Relaxed structures from a DFT study of In on Hf's site near the interface of amorphous HfO2 on amorphous InGa3Zn2O8

They can include metastable forms and reference structures, such as a clean host or a free molecule. Learned potentials proposed many of the starting structures, and made any amorphous part.

A periodic cell (Ga30Hf39In11O160Zn20, net moment 1 μB), relaxed in r2SCAN:
260
Lattice="11 0 0 0 11 0 0 0 25.96" pbc="T T T"
O 6.232 8.429 0.026
Ga 0.853 4.848 0.172
O 0.625 1.341 0.394
Ga 1.79 9.372 0.552
O 4.279 10.993 0.669
O 4.498 5.745 0.751
O 10.262 5.844 0.945
O 0.445 8.125 0.867
O 3.415 8.457 0.917
Zn 4.769 1.892 0.973
In 9.742 2.439 1.092
O 7.699 9.966 1.311
Zn 7.282 0.851 1.703
O 1.813 5.519 1.664
O 7.167 5.853 1.697
Zn 7.065 7.966 1.763
In 9.793 9.795 1.809
O 1.063 10.385 1.956
Ga 1.409 1.3 2.135
O 6.207 2.623 2.145
Zn 5.686 4.576 2.053
Ga 4.495 9.769 2.089
O 3.161 2.035 2.183
Ga 0.497 6.78 2.265
O 8.988 7.774 2.344
O 0.592 3.04 2.393
O 9.342 0.85 2.463
Ga 8.881 5.616 2.519
In 3.459 6.764 2.459
O 8.897 3.726 2.555
Zn 2.616 3.85 2.695
O 5.223 8.073 2.861
O 5.777 0.054 2.984
O 1.707 7.849 3.162
O 4.231 4.895 3.384
O 3.358 10.16 3.496
Zn 7.539 2.874 3.612
O 10.578 5.808 3.559
Zn 4.062 1.014 3.695
Ga 1.515 9.659 3.732
Ga 0.15 4.078 3.888
O 10.306 9.627 3.977
O 1.173 0.758 4.077
O 8.161 6.035 4.289
In 10.082 0.785 4.49
In 9.048 7.941 4.489
Ga 6.742 10.637 4.471
O 1.885 4.277 4.573
Ga 5.439 7.863 4.713
O 7.088 8.872 4.712
O 8.019 0.958 4.933
O 3.47 6.899 4.883
O 10.234 2.959 5.03
O 6.622 3.522 5.131
Ga 3.459 5.047 5.167
O 3.687 1.958 5.273
Ga 7.211 5.173 5.552
O 1.626 9.325 5.599
O 5.877 6.407 5.716
O 5.873 0.231 5.989
In 1.904 1.231 6.017
Ga 2.758 8.024 6.132
Zn 5.054 2.895 6.177
O 4.577 8.682 6.36
O 9.738 7.888 6.452
O 10.801 0.315 6.553
Zn 0.009 9.31 6.67
Ga 7.454 1.12 6.754
Ga 10.441 3.385 6.798
O 4.059 4.513 6.85
Ga 4.738 10.375 7.116
O 1.05 2.634 7.321
O 10.537 5.133 7.286
O 7.939 5.179 7.273
O 3.033 0.013 7.404
Zn 5.655 7.208 7.412
O 6.295 2.311 7.593
O 9.072 2.304 7.559
Ga 9.125 6.601 7.615
O 2.038 7.42 7.713
O 8.292 10.753 7.776
Ga 9.916 0.616 8.198
O 7.405 7.636 8.211
Zn 0.938 5.86 8.264
In 7.692 3.601 8.676
O 0.398 9.797 8.651
O 5.753 10.411 8.65
Ga 4.194 4.65 8.783
Ga 7.458 9.402 8.834
O 4.548 6.649 8.889
Ga 2.192 10.32 8.897
Zn 1.769 2.623 9.024
Zn 5.449 1.561 9.197
O 3.785 2.829 9.152
O 10.205 6.879 9.209
Ga 2.854 7.371 9.45
O 6.003 4.612 9.565
O 2.377 5.436 9.58
O 3.457 9.165 9.587
O 1.954 0.754 9.976
O 9.913 0.992 10.024
Ga 10.73 8.666 10.004
O 7.167 2.023 10.088
O 8.957 9.314 10.094
In 6.32 6.618 10.194
O 8.868 4.138 10.427
O 6.442 8.811 10.461
O 1.346 7.811 10.597
Ga 4.901 9.893 10.595
Ga 9.563 5.844 10.676
O 4.841 0.719 10.801
O 1.18 3.121 10.773
Ga 8.321 0.91 11.01
Zn 0.49 0.416 11.14
In 3.284 2.011 11.244
O 8.156 6.85 11.171
Ga 1.859 4.803 11.423
Zn 7.222 3.454 11.557
O 3.574 4.05 11.659
O 10.975 5.285 11.685
Ga 7.978 8.799 11.655
O 5.025 6.744 11.844
O 0.067 9.574 11.844
In 10.282 3.131 12.047
O 7.724 10.645 12.199
O 4.625 9.472 12.381
O 8.347 2.085 12.49
Ga 1.126 8.015 12.495
Ga 4.737 5.095 12.556
O 10.962 1.264 12.8
O 2.092 6.297 12.815
O 2.785 0.891 12.915
O 6.296 4.251 12.919
Zn 5.687 8.054 13.165
O 1.271 3.678 13.341
O 7.59 8.19 13.34
O 10.577 7.376 13.395
Zn 10.36 10.393 13.465
Zn 3.45 10.195 13.633
O 9.695 4.187 13.825
Hf 0.251 5.489 13.889
O 2.134 8.613 14.013
Hf 7.399 0.82 14.096
Hf 1.541 1.885 14.126
O 4.278 5.268 14.347
O 5.693 1.967 14.626
Zn 8.933 7.415 14.551
Hf 3.192 6.899 14.718
O 8.924 10.675 14.726
O 4.93 7.974 14.936
In 5.797 4.004 15.034
O 0.555 10.807 15.028
O 8.438 2.133 15.345
O 6.138 10.601 15.267
O 1.661 5.664 15.375
O 2.995 2.4 15.493
O 3.316 10.557 15.524
O 10.083 5.952 15.623
O 7.388 5.178 15.689
O 0.376 2.195 15.764
Hf 9.085 4.112 15.834
Hf 9.926 0.852 16.106
Hf 4.603 1 16.079
O 7.979 7.965 16.117
Hf 1.569 9.462 16.16
Hf 6.171 8.868 16.432
O 2.722 7.685 16.598
O 0.011 8.105 16.701
Hf 1.824 2.995 17.145
O 5.452 4.003 17.12
O 10.956 4.123 17.067
Hf 0.687 6.2 17.093
O 5.491 7.182 17.544
O 10.141 10.377 17.483
O 5.935 1.204 17.591
Hf 9.139 8.494 17.735
O 8.448 4.24 17.778
Hf 6.828 5.582 17.809
O 9.514 1.815 17.886
O 3.494 1.887 17.883
O 4.945 9.701 17.938
O 7.497 9.701 17.907
O 2.139 10.111 17.889
O 2.188 4.83 18.014
Hf 3.704 8.063 18.434
O 1.046 1.796 18.562
O 8.263 6.844 18.665
Hf 5.273 2.843 18.791
Hf 10.069 3.634 18.91
O 10.767 5.762 18.925
O 1.671 7.507 18.987
Hf 10.067 0.397 19.249
Hf 6.401 10.943 19.207
Hf 2.675 0.51 19.306
O 6.144 4.723 19.512
O 10.149 8.452 19.541
O 3.861 6.436 19.667
O 6.914 2.075 19.785
Hf 1.791 5.612 19.926
O 4.62 0.927 19.988
O 3.252 9.41 20.089
O 8.355 10.803 20.116
O 0.778 10.788 20.179
O 0.752 3.894 20.34
O 8.906 4.528 20.323
O 9.878 2.064 20.444
O 4.17 3.448 20.43
Hf 9.463 6.519 20.445
Hf 0.983 8.773 20.503
O 6.127 9.751 20.919
O 2.365 1.585 21.133
Hf 7.564 3.295 21.242
Hf 4.748 5.322 21.19
O 0.409 6.798 21.274
O 8.044 7.697 21.32
Hf 0.563 2.27 21.518
O 2.666 5.611 21.754
Hf 8.082 9.643 21.801
Hf 4.366 9.053 21.861
O 10.249 9.473 21.934
Hf 4.204 2.01 21.988
O 6.632 4.922 22.036
O 5.281 7.19 22.02
O 2.275 8.453 22.157
O 6.213 2.15 22.494
O 9.136 5.772 22.535
O 4.234 10.967 22.527
O 8.687 2.813 22.884
O 4.229 3.971 22.904
Hf 7.225 6.705 22.964
O 0.492 3.461 23.12
Hf 1.621 6.776 23.074
O 0.42 0.933 23.234
O 7.129 8.749 23.47
O 8.647 10.776 23.487
Hf 10.643 10.155 23.733
Hf 9.679 4.336 23.811
O 3.17 1.718 24.024
O 0.333 8.217 23.984
O 4.248 8.924 24.02
Hf 7.103 2.221 24.382
O 3.078 6.355 24.422
O 0.291 5.793 24.506
O 5.768 5.975 24.481
Hf 3.926 10.866 24.558
O 6.068 0.333 24.699
Hf 1.272 2.163 24.668
Hf 4.129 4.483 24.781
O 8.393 6.738 24.79
O 8.03 3.973 24.995
O 1.916 10.32 24.963
Hf 7.481 9.956 25.134
O 5.429 3.021 25.404
Hf 10.171 7.36 25.388
Hf 4.604 7.46 25.359
O 10.661 3.494 25.513
O 2.321 3.817 25.478
O 9.586 9.438 25.494
Zn 7.209 5.499 25.793
O 8.199 1.328 25.893

A periodic cell (Ga30Hf39In11O160Zn20, charge -1), relaxed in r2SCAN:
260
Lattice="11 0 0 0 11 0 0 0 25.96" pbc="T T T"
O 6.227 8.429 0.026
Ga 0.854 4.845 0.165
O 0.632 1.339 0.392
Ga 1.79 9.368 0.55
O 4.497 5.743 0.748
O 4.274 10.99 0.664
O 10.26 5.838 0.936
O 0.453 8.114 0.854
O 3.415 8.455 0.916
Zn 4.772 1.887 0.974
In 9.747 2.438 1.092
O 7.703 9.968 1.306
Zn 7.288 0.855 1.695
O 1.813 5.516 1.655
O 7.166 5.851 1.695
Zn 7.064 7.968 1.767
In 9.79 9.798 1.809
O 1.057 10.379 1.95
Ga 1.41 1.295 2.138
O 6.216 2.618 2.133
Zn 5.692 4.571 2.06
Ga 4.494 9.767 2.085
O 3.162 2.031 2.179
Ga 0.496 6.777 2.257
O 8.996 7.773 2.337
O 0.591 3.036 2.388
O 9.347 0.854 2.465
O 8.899 3.726 2.549
Ga 8.88 5.616 2.518
In 3.457 6.76 2.464
Zn 2.615 3.846 2.688
O 5.221 8.072 2.859
O 5.772 0.052 2.971
O 1.703 7.847 3.152
O 4.229 4.89 3.373
O 3.35 10.159 3.486
Zn 7.547 2.868 3.611
O 10.579 5.804 3.551
Zn 4.059 1.008 3.701
Ga 1.508 9.655 3.732
Ga 0.15 4.074 3.886
O 10.307 9.629 3.969
O 1.175 0.756 4.073
O 8.162 6.04 4.282
In 10.085 0.785 4.499
In 9.056 7.94 4.487
Ga 6.745 10.639 4.455
O 1.885 4.279 4.558
Ga 5.444 7.868 4.713
O 7.096 8.874 4.69
O 8.02 0.958 4.929
O 3.465 6.89 4.874
O 10.231 2.962 5.029
O 6.598 3.544 5.09
Ga 3.461 5.038 5.161
O 3.68 1.969 5.264
Ga 7.211 5.174 5.546
O 1.622 9.308 5.592
O 5.886 6.417 5.716
O 5.861 0.23 5.96
In 1.907 1.23 6.024
Ga 2.758 8.012 6.132
Zn 5.061 2.889 6.174
O 4.575 8.676 6.34
O 9.746 7.885 6.445
O 10.818 0.313 6.55
Zn 0.019 9.303 6.689
Ga 7.45 1.087 6.759
Ga 10.443 3.392 6.801
O 4.068 4.514 6.834
Ga 4.745 10.364 7.109
O 1.055 2.642 7.312
O 10.544 5.141 7.28
O 7.95 5.17 7.259
Zn 5.664 7.211 7.418
O 3.035 10.998 7.393
O 6.314 2.306 7.564
O 9.091 2.3 7.56
Ga 9.119 6.606 7.617
O 2.037 7.423 7.714
O 8.319 10.736 7.764
Ga 9.927 0.618 8.201
O 7.418 7.635 8.203
Zn 0.927 5.87 8.287
O 5.791 10.394 8.599
In 7.693 3.59 8.67
O 0.399 9.8 8.656
Ga 4.196 4.649 8.774
Ga 7.451 9.4 8.844
O 4.543 6.643 8.876
Ga 2.202 10.321 8.903
Zn 1.766 2.647 9.024
O 3.766 2.847 9.13
Zn 5.462 1.526 9.173
O 10.209 6.888 9.205
O 6.005 4.609 9.543
Ga 2.856 7.374 9.457
O 2.369 5.448 9.594
O 3.47 9.164 9.574
O 1.945 0.764 9.964
O 9.918 0.984 10.029
Ga 10.722 8.68 10.019
O 7.183 2.023 10.074
O 8.945 9.317 10.117
In 6.307 6.609 10.207
O 8.873 4.14 10.419
O 6.424 8.809 10.461
O 1.345 7.825 10.6
Ga 9.556 5.849 10.671
Ga 4.874 9.874 10.679
O 4.829 0.696 10.766
O 1.135 3.13 10.762
Ga 8.316 0.906 11.006
Zn 0.498 0.436 11.151
In 3.311 1.991 11.215
O 8.148 6.845 11.156
Ga 1.849 4.792 11.428
Zn 7.22 3.437 11.544
O 3.553 4.019 11.665
O 10.968 5.304 11.69
Ga 7.945 8.789 11.677
O 5.02 6.69 11.839
O 0.083 9.588 11.851
In 10.269 3.135 12.036
O 7.688 10.659 12.196
O 4.551 9.379 12.399
O 8.358 2.081 12.489
Ga 4.734 5.057 12.546
Ga 1.137 8.021 12.501
O 10.964 1.272 12.816
O 2.092 6.302 12.817
O 2.78 0.902 12.906
O 6.287 4.203 12.92
Zn 5.681 8.019 13.195
O 1.273 3.698 13.332
O 10.581 7.391 13.402
O 7.586 8.206 13.36
Zn 10.365 10.387 13.467
Zn 3.456 10.199 13.632
O 9.697 4.19 13.826
Hf 0.243 5.504 13.885
Hf 7.403 0.808 14.083
Hf 1.551 1.91 14.105
O 2.116 8.6 14.051
O 4.271 5.242 14.342
Zn 8.904 7.416 14.524
O 5.698 1.952 14.631
Hf 3.197 6.884 14.713
O 8.925 10.674 14.724
In 5.794 3.991 15.032
O 4.924 7.94 14.98
O 0.544 10.786 15.041
O 8.447 2.132 15.343
O 6.141 10.592 15.278
O 1.659 5.651 15.373
O 3.006 2.399 15.492
O 3.316 10.554 15.526
O 10.083 5.952 15.629
O 7.383 5.168 15.694
O 0.391 2.184 15.759
Hf 9.086 4.111 15.828
Hf 9.931 0.849 16.099
Hf 4.612 0.984 16.078
O 7.978 7.938 16.132
Hf 1.578 9.447 16.143
Hf 6.174 8.852 16.423
O 2.716 7.654 16.61
O 0.015 8.102 16.713
Hf 1.829 2.984 17.139
O 5.454 3.999 17.125
O 10.96 4.112 17.066
Hf 0.693 6.196 17.085
O 10.123 10.371 17.484
O 5.944 1.2 17.594
O 5.5 7.179 17.577
Hf 9.14 8.483 17.733
O 8.454 4.236 17.781
Hf 6.832 5.578 17.807
O 9.522 1.811 17.886
O 3.499 1.876 17.883
O 4.944 9.7 17.933
O 7.497 9.687 17.914
O 2.148 10.089 17.889
O 2.192 4.817 18.015
Hf 3.708 8.057 18.429
O 1.053 1.781 18.559
O 8.269 6.833 18.675
Hf 5.276 2.834 18.788
Hf 10.073 3.628 18.905
O 10.775 5.755 18.925
O 1.676 7.501 18.997
Hf 10.069 0.39 19.244
Hf 6.403 10.931 19.199
Hf 2.679 0.495 19.296
O 6.155 4.71 19.518
O 10.152 8.444 19.545
O 3.861 6.423 19.667
O 6.917 2.069 19.785
Hf 1.795 5.604 19.92
O 4.623 0.919 19.988
O 3.26 9.402 20.093
O 8.357 10.799 20.116
O 0.781 10.78 20.177
O 0.759 3.884 20.338
O 8.916 4.521 20.329
O 9.884 2.056 20.442
O 4.172 3.441 20.429
Hf 9.466 6.515 20.441
Hf 0.986 8.765 20.501
O 6.129 9.743 20.917
O 2.37 1.571 21.131
Hf 7.56 3.297 21.235
Hf 4.748 5.316 21.188
O 0.409 6.791 21.277
O 8.048 7.693 21.324
Hf 0.569 2.259 21.51
O 2.666 5.603 21.753
Hf 8.083 9.64 21.799
Hf 4.37 9.047 21.859
O 10.249 9.471 21.934
Hf 4.208 2.002 21.982
O 6.632 4.92 22.039
O 5.282 7.184 22.018
O 2.277 8.448 22.158
O 6.215 2.145 22.492
O 9.134 5.77 22.543
O 4.242 10.961 22.527
O 8.687 2.806 22.878
O 4.23 3.964 22.903
Hf 7.225 6.703 22.965
O 0.496 3.451 23.114
Hf 1.623 6.771 23.069
O 0.421 0.926 23.232
O 7.121 8.75 23.466
O 8.648 10.77 23.486
Hf 10.643 10.15 23.732
Hf 9.684 4.324 23.801
O 3.171 1.71 24.021
O 0.331 8.212 23.979
O 4.245 8.918 24.02
Hf 7.106 2.22 24.379
O 3.078 6.351 24.42
O 0.29 5.788 24.5
O 5.768 5.972 24.48
Hf 3.927 10.859 24.556
O 6.071 0.33 24.702
Hf 1.275 2.157 24.664
Hf 4.131 4.481 24.779
O 8.383 6.756 24.794
O 8.031 3.978 24.985
O 1.916 10.314 24.959
Hf 7.481 9.95 25.134
O 5.43 3.018 25.4
Hf 10.17 7.356 25.384
Hf 4.603 7.456 25.362
O 10.663 3.489 25.507
O 2.322 3.813 25.472
O 9.59 9.436 25.492
Zn 7.211 5.5 25.791
O 8.209 1.333 25.883

A periodic cell (Ga30Hf39In11O160Zn20, charge -1), relaxed in HSE06:
260
Lattice="11 0 0 0 11 0 0 0 25.96" pbc="T T T"
O 6.222 8.44 0.028
Ga 0.85 4.86 0.149
O 0.632 1.356 0.403
Ga 1.783 9.378 0.561
O 4.284 0.001 0.666
O 4.489 5.763 0.746
O 10.257 5.859 0.928
O 0.445 8.128 0.856
O 3.411 8.471 0.915
Zn 4.762 1.901 0.983
In 9.753 2.45 1.1
O 7.715 9.979 1.289
O 1.805 5.524 1.641
Zn 7.293 0.862 1.681
O 7.168 5.856 1.697
Zn 7.06 7.976 1.767
In 9.779 9.807 1.82
O 1.042 10.387 1.959
Ga 1.401 1.3 2.149
O 6.211 2.629 2.137
Zn 5.684 4.589 2.066
Ga 4.489 9.779 2.087
O 3.149 2.038 2.188
Ga 0.493 6.781 2.248
O 0.585 3.034 2.403
O 8.988 7.786 2.352
O 9.347 0.864 2.47
O 8.903 3.74 2.546
Ga 8.88 5.63 2.526
In 3.45 6.771 2.451
Zn 2.597 3.857 2.688
O 5.203 8.083 2.862
O 5.77 0.056 2.973
O 1.707 7.851 3.135
O 4.208 4.914 3.365
O 10.582 5.804 3.535
O 3.338 10.172 3.475
Zn 7.543 2.89 3.605
Zn 4.044 1.015 3.705
Ga 1.506 9.656 3.729
Ga 0.14 4.078 3.888
O 10.285 9.639 3.967
O 1.165 0.757 4.09
O 8.178 6.052 4.294
In 10.08 0.788 4.502
In 9.035 7.961 4.493
Ga 6.738 10.649 4.455
O 1.876 4.292 4.558
Ga 5.43 7.877 4.712
O 7.081 8.884 4.678
O 8.02 0.951 4.941
O 3.461 6.903 4.879
O 10.237 2.963 5.035
O 6.596 3.571 5.083
Ga 3.444 5.058 5.154
O 3.676 1.958 5.282
Ga 7.213 5.194 5.552
O 1.603 9.293 5.58
O 5.89 6.436 5.713
O 5.855 0.232 5.96
In 1.899 1.241 6.029
Ga 2.755 8.023 6.131
Zn 5.06 2.909 6.168
O 4.566 8.688 6.333
O 9.733 7.892 6.441
O 10.8 0.317 6.558
Zn 0.013 9.311 6.697
Ga 7.432 1.087 6.758
Ga 10.442 3.399 6.804
O 4.059 4.531 6.822
Ga 4.736 10.372 7.105
O 1.042 2.63 7.321
O 10.545 5.145 7.28
O 7.954 5.179 7.26
Zn 5.662 7.223 7.419
O 3.021 10.991 7.384
O 6.316 2.315 7.561
O 9.085 2.323 7.567
Ga 9.117 6.615 7.617
O 2.045 7.425 7.71
O 8.302 10.753 7.771
Ga 9.901 0.647 8.19
O 7.415 7.648 8.196
Zn 0.919 5.894 8.284
O 5.783 10.394 8.59
In 7.684 3.603 8.673
O 0.416 9.786 8.662
Ga 4.195 4.666 8.763
Ga 7.446 9.403 8.841
O 4.538 6.658 8.881
Ga 2.202 10.332 8.907
Zn 1.773 2.653 9.029
O 3.766 2.87 9.138
Zn 5.465 1.546 9.18
O 10.2 6.887 9.207
O 6.003 4.638 9.513
Ga 2.85 7.384 9.453
O 2.368 5.456 9.591
O 3.458 9.173 9.586
O 1.947 0.775 9.968
O 9.905 0.974 10.017
Ga 10.724 8.682 10.018
O 7.179 2.048 10.084
O 8.944 9.311 10.11
In 6.296 6.617 10.214
O 8.866 4.15 10.418
O 6.419 8.818 10.454
O 1.341 7.817 10.603
Ga 9.549 5.852 10.673
Ga 4.87 9.88 10.677
O 4.812 0.699 10.753
O 1.119 3.145 10.763
Ga 8.314 0.932 11.006
Zn 0.482 0.438 11.134
O 8.138 6.85 11.137
In 3.311 1.996 11.217
Ga 1.842 4.801 11.415
Zn 7.262 3.464 11.569
O 3.533 4.014 11.679
O 10.96 5.309 11.697
Ga 7.94 8.807 11.661
O 0.085 9.582 11.845
O 5.037 6.67 11.854
In 10.293 3.142 12.065
O 7.686 10.68 12.187
O 4.559 9.382 12.393
O 8.39 2.091 12.49
Ga 1.135 8.014 12.5
Ga 4.726 5.042 12.556
O 10.988 1.271 12.813
O 2.088 6.296 12.818
O 2.8 0.921 12.911
O 6.259 4.166 12.93
Zn 5.689 8.025 13.191
O 1.257 3.692 13.347
O 7.596 8.218 13.337
O 10.59 7.391 13.412
Zn 10.389 10.4 13.467
Zn 3.456 10.201 13.623
O 9.695 4.202 13.832
Hf 0.25 5.505 13.889
O 2.122 8.596 14.044
Hf 7.412 0.81 14.092
Hf 1.562 1.906 14.114
O 4.274 5.241 14.35
Zn 8.909 7.44 14.514
O 5.716 1.957 14.662
Hf 3.203 6.887 14.715
O 8.937 10.684 14.718
In 5.785 3.994 15.047
O 4.934 7.934 14.978
O 0.552 10.782 15.053
O 8.469 2.128 15.347
O 6.152 10.594 15.284
O 1.663 5.666 15.374
O 3.011 2.396 15.502
O 3.321 10.558 15.521
O 10.093 5.942 15.635
O 7.379 5.148 15.709
O 0.407 2.175 15.768
Hf 9.091 4.109 15.833
Hf 9.942 0.844 16.104
Hf 4.62 0.979 16.086
O 7.991 7.947 16.129
Hf 1.595 9.44 16.147
Hf 6.18 8.844 16.429
O 2.734 7.662 16.607
O 0.026 8.096 16.724
Hf 1.835 2.975 17.145
O 5.459 3.994 17.142
O 10.964 4.102 17.07
Hf 0.688 6.182 17.085
O 10.111 10.367 17.489
O 5.943 1.191 17.607
O 5.515 7.17 17.581
Hf 9.144 8.477 17.737
O 8.465 4.233 17.785
Hf 6.837 5.557 17.82
O 9.539 1.807 17.89
O 3.505 1.872 17.886
O 4.95 9.685 17.932
O 7.494 9.669 17.921
O 2.159 10.084 17.889
O 2.185 4.815 18.012
Hf 3.717 8.046 18.433
O 1.066 1.767 18.561
O 8.276 6.825 18.677
Hf 5.279 2.819 18.8
Hf 10.082 3.623 18.912
O 10.783 5.745 18.934
O 1.689 7.493 19.001
Hf 10.079 0.388 19.245
Hf 6.405 10.921 19.202
Hf 2.681 0.489 19.298
O 6.177 4.68 19.538
O 10.157 8.43 19.548
O 3.864 6.4 19.66
O 6.914 2.056 19.8
Hf 1.797 5.599 19.919
O 4.622 0.916 19.989
O 3.274 9.389 20.091
O 8.364 10.791 20.11
O 0.791 10.766 20.17
O 0.767 3.876 20.339
O 8.927 4.511 20.338
O 9.91 2.045 20.441
O 4.183 3.438 20.44
Hf 9.468 6.511 20.442
Hf 0.989 8.757 20.497
O 6.136 9.748 20.922
O 2.374 1.565 21.133
Hf 7.533 3.319 21.23
Hf 4.739 5.317 21.199
O 0.414 6.79 21.277
O 8.057 7.694 21.329
Hf 0.579 2.258 21.516
O 2.665 5.611 21.753
Hf 8.091 9.641 21.795
Hf 4.376 9.056 21.863
O 10.254 9.476 21.933
Hf 4.207 2.001 21.988
O 6.618 4.937 22.049
O 5.277 7.192 22.012
O 2.279 8.451 22.152
O 6.208 2.167 22.503
O 9.125 5.773 22.547
O 4.249 10.967 22.537
O 8.668 2.822 22.871
O 4.218 3.967 22.906
Hf 7.221 6.715 22.964
O 0.491 3.446 23.119
Hf 1.624 6.782 23.067
O 0.424 0.931 23.242
O 7.112 8.761 23.454
O 8.655 10.76 23.486
Hf 10.646 10.153 23.729
Hf 9.681 4.322 23.792
O 3.166 1.71 24.027
O 0.34 8.222 23.982
O 4.241 8.928 24.021
Hf 7.098 2.244 24.386
O 3.077 6.361 24.42
O 0.285 5.798 24.492
O 5.762 5.988 24.484
Hf 3.93 10.866 24.564
O 6.085 0.343 24.71
Hf 1.274 2.166 24.673
Hf 4.127 4.498 24.775
O 8.38 6.792 24.79
O 8.028 4.003 24.97
O 1.926 10.327 24.978
Hf 7.485 9.946 25.122
O 5.421 3.037 25.406
Hf 10.172 7.368 25.38
Hf 4.599 7.469 25.364
O 10.66 3.5 25.511
O 2.318 3.825 25.464
O 9.595 9.443 25.488
Zn 7.224 5.526 25.787
O 8.214 1.381 25.891
